Computed values

GdCo12B6 in R-3m by PBEsol, Reuss's bound at 300 K → Reuss-averaged bulk modulus at 300 K (PBEsol) 228.4 GPa
K2WS4 in Pnma by HSE06 → calculated lowest direct bandgap 2.57 eV, bandgap calculated with spin–orbit coupling (SOC) 2.57 eV
Ba2GeSe4 in P21/m by r2SCAN+rVV10 → ρ 5.13 g/cc, E_compound − E_competing phases -47 meV per atom, cohesive energy of the solid 4.36 eV per atom
Sr2AtBrF2 in P4mm by the Bethe-Salpeter equation (on r2SCAN's bands) → Bethe-Salpeter binding energy E_b of the first singlet exciton 0.393 eV, energy separation from S_1 to the first bright excitonic state 0.000 meV, first bright exciton's total oscillator strength 1.82 per nm³, lowest bright exciton oscillator strength for optimally polarised light 2.7 per nm³
CuNbCl6 in P1 by HSE06 → calculated lowest direct bandgap 2.01 eV
YIrC in Pmmm by r2SCAN+rVV10 → current spin polarization (I_maj − I_min)/(I_maj + I_min) 0.0 %, √⟨v_F²⟩ 5.37 10⁵ m/s, minimum plasma frequency over all directions 2.27 eV, electron mean free path–resistivity product λρ_0 13.7 10⁻¹⁶ Ω m², minimum ρλ over the transport axes 8.0 10⁻¹⁶ Ω m², resistivity–mean free path product along the least favorable axis 34.5 10⁻¹⁶ Ω m²
RbWO3 in Pm-3m by r²SCAN → volume 12.5 Å3/atom
NaRaNiGe in Cmcm by r²SCAN → energy width of the hyperbolic regime 0.00 eV, chroma 15, CIELAB L* 75, a* value 0.00, CIELAB b* 15, minimum principal-axis plasma energy ħω_p,min 1.74 eV